Simulation summary

When the (001) surface of tetragonal gamma-LiAlO2 (6.3 Å slab) is calculated with PBEsol, the surface energy is 1.67 J m-2.
We ran PBEsol on the (100) surface of Mg4CdS5 [I-4m2] (6.0 Å film) and found that its surface energy is 0.62 J m-2.